Calculated properties

r2SCAN+U predicts that monoclinic ScWO4 in P2/c, monoclinic has a density of 7.08 g/cm³.
DFT-r2SCAN predicts that orthorhombic La4CoSn8 in Pmm2, orthorhombic has a density of 7.05 g/cm³, an energy above competing phases of 17 meV/atom, a cohesive energy of 4.23 eV/atom and a states at Fermi level of 0.40 per eV per atom.
DFT-r2SCAN gives tetragonal NiPdAl2 in P4/mmm, tetragonal a density of 7.01 g/cm³, an energy above competing phases of 27 meV/atom, a cohesive energy of 4.76 eV/atom and a states at Fermi level of 0.34 per eV per atom.
DFT-r2SCAN predicts that Rh2ZrGa in I4/mmm has a density of 9.81 g/cm³, an energy above competing phases of -63 meV/atom, a cohesive energy of 5.78 eV/atom and a states at Fermi level of 0.26 per eV per atom.
rev-vdW-DF2 gives rhombohedral BiScTe3 in R3m, rhombohedral a density of 6.60 g/cm³ and an energy above competing phases of 24 meV/atom.
r2SCAN+rVV10 predicts that rhombohedral ordered Hf0.5Zr0.5N in R-3m, rhombohedral has a density of 10.51 g/cm³, an energy above competing phases of 49 meV/atom, a cohesive energy of 7.57 eV/atom and a states at Fermi level of 0.31 per eV per atom.
r2SCAN+D4 gives YO(NO3) in Pcca a density of 4.02 g/cm³ and an energy above competing phases of -18 meV/atom.
r2SCAN+rVV10 predicts that monoclinic ZnInGeSb3 in Cm, monoclinic has a density of 5.67 g/cm³, an energy above competing phases of 30 meV/atom, a cohesive energy of 2.86 eV/atom and a states at Fermi level of 0.05 per eV per atom.
HSE06+D3 predicts that orthorhombic MnW17Se36 in Amm2, orthorhombic has a density of 9.67 g/cm³.
DFT-r2SCAN predicts that orthorhombic ScZr3Co2 in Cmme, orthorhombic has a density of 6.49 g/cm³, an energy above competing phases of 87 meV/atom, a cohesive energy of 5.24 eV/atom and a states at Fermi level of 0.89 per eV per atom.
r2SCAN+rVV10 predicts that pyrite-type CdSe2 has a density of 6.14 g/cm³, an energy above competing phases of 18 meV/atom and a cohesive energy of 2.71 eV/atom.
DFT-r2SCAN gives hexagonal Ce2Ru3Ir3B4 in P6/mmm, hexagonal a density of 12.51 g/cm³, an energy above competing phases of 6 meV/atom, a cohesive energy of 6.77 eV/atom and a states at Fermi level of 0.47 per eV per atom.
DFT-r2SCAN predicts that Sr16YSc31O64 in Cm has a density of 4.58 g/cm³, an energy above competing phases of 34 meV/atom and a cohesive energy of 6.64 eV/atom.
DFT-r2SCAN gives Sc2NiSi3 in Fmmm a density of 3.97 g/cm³, an energy above competing phases of 30 meV/atom, a cohesive energy of 5.22 eV/atom and a states at Fermi level of 0.46 per eV per atom.
DFT-r2SCAN predicts that orthorhombic TaRhSi in Pnma, orthorhombic has a density of 11.92 g/cm³, an energy above competing phases of -150 meV/atom, a cohesive energy of 6.91 eV/atom and a states at Fermi level of 0.17 per eV per atom.
DFT-r2SCAN predicts that tetragonal ScTaN2 in P4/mmm, tetragonal has a density of 9.79 g/cm³, an energy above competing phases of 194 meV/atom, a cohesive energy of 7.06 eV/atom and a states at Fermi level of 0.31 per eV per atom.
r2SCANh gives triclinic La17TmBi6O36 in P1, triclinic a density of 6.76 g/cm³ and an energy above competing phases of 71 meV/atom.
As measured, Mg (P63/mmc) has a cohesive energy of 1.52 eV per atom (sublimation energy). As measured, Mg (hex, P63/mmc) has a density of 1.74 g/cm³. r2SCAN+rVV10 predicts that cubic magnesium metal (Mg) in P4132, cubic has a density of 1.76 g/cm³, a cohesive energy of 1.78 eV/atom and a states at Fermi level of 0.385 per eV per atom.
r2SCAN+rVV10 predicts that Tl2HgBr8 in C2/m has a density of 5.96 g/cm³, an energy above competing phases of 20 meV/atom and a cohesive energy of 2.12 eV/atom.
r2SCANh gives monoclinic AgHg12Cd11O24 in C2/m, monoclinic a density of 9.19 g/cm³ and an energy above competing phases of 12 meV/atom.
DFT-r2SCAN predicts that KAuCd3 in Cmcm has a density of 7.07 g/cm³, an energy above competing phases of 36 meV/atom, a cohesive energy of 1.69 eV/atom and a states at Fermi level of 0.34 per eV per atom.
r2SCAN+rVV10 predicts that cubic Th4Ru7Sb6 in Im-3m, cubic has a density of 11.35 g/cm³, an energy above competing phases of -46 meV/atom, a cohesive energy of 5.92 eV/atom and a states at Fermi level of 0.35 per eV per atom.
DFT-r2SCAN gives orthorhombic Zr31InGa16 in Fmm2, orthorhombic a density of 6.89 g/cm³, an energy above competing phases of 24 meV/atom, a cohesive energy of 5.19 eV/atom and a states at Fermi level of 0.82 per eV per atom.
DFT-r2SCAN predicts that tetragonal SrAuIn3 in I4mm, tetragonal has a density of 7.90 g/cm³, an energy above competing phases of -21 meV/atom, a cohesive energy of 3.05 eV/atom and a states at Fermi level of 0.37 per eV per atom.
DFT-r2SCAN predicts that orthorhombic Ca2Au4Zn3 in Cmce, orthorhombic has a density of 10.16 g/cm³, an energy above competing phases of 6 meV/atom, a cohesive energy of 3.04 eV/atom and a states at Fermi level of 0.31 per eV per atom.
r2SCAN+rVV10 predicts that CuSbTe2 in Pnma has a density of 6.37 g/cm³, an energy above competing phases of 23 meV/atom and a cohesive energy of 3.05 eV/atom.
DFT-r2SCAN gives orthorhombic Cs2HfO3 in Cmc21, orthorhombic a density of 5.28 g/cm³, an energy above competing phases of 80 meV/atom and a cohesive energy of 5.32 eV/atom.
r2SCAN+rVV10 gives Ho2CF2 in P-3m1 a density of 8.93 g/cm³ and an energy above competing phases of -107 meV/atom.
r2SCAN+rVV10 gives monoclinic BaMg2S3 in C2/m, monoclinic a density of 3.52 g/cm³, an energy above competing phases of 74 meV/atom and a cohesive energy of 4.38 eV/atom.
In the lab, BiVO4 (I41/amd) shows a density of 6.25 g/cm³ (dreyerite, X-ray). DFT-r2SCAN predicts that tetragonal zircon BiVO4 in I41/amd has a density of 6.26 g/cm³, an energy above competing phases of -61 meV/atom and a cohesive energy of 5.17 eV/atom.
DFT-r2SCAN gives monoclinic K3Au3Ga in C2/m, monoclinic a density of 6.41 g/cm³, an energy above competing phases of 19 meV/atom, a cohesive energy of 2.56 eV/atom and a states at Fermi level of 0.35 per eV per atom.
DFT-r2SCAN predicts that monoclinic Co2Ir in Cm, monoclinic has a density of 14.09 g/cm³, an energy above competing phases of 22 meV/atom, a cohesive energy of 5.50 eV/atom and a states at Fermi level of 0.78 per eV per atom.